Simulation summary

Tl_Pb in monoclinic Pb8Zr5Ti3O24 in Pm, monoclinic was studied in the study of a defect (r2SCAN, against HSE06's band edges), where its defect's formation energy in mid-gap, under the growth that favours it equals -0.01 eV.
Within the study of a defect (r2SCAN, against HSE06's band edges, with one trapped carrier's self-interaction removed), Cl_i in orthorhombic Sn3GeO8 in Immm, orthorhombic is found to have a defect's formation energy in mid-gap, under the growth that favours it of 6.24 eV and an interstitial's formation energy in mid-gap, from its element of 5.04 eV.
Within the study of a defect (r2SCAN, against HSE06's band edges), Br_i in cubic Zr3SnO8 in P-43m, cubic is found to have a defect's formation energy in mid-gap, under the growth that favours it of 8.21 eV and an interstitial's formation energy in mid-gap, from its element of 7.13 eV.
Within the study of a defect (r2SCAN, against HSE06's band edges, with one trapped carrier's self-interaction removed), Zr_Bi in trigonal Bi2Mg4O9 in P-3c1, trigonal is found to have a defect's formation energy in mid-gap, under the growth that favours it of 1.56 eV.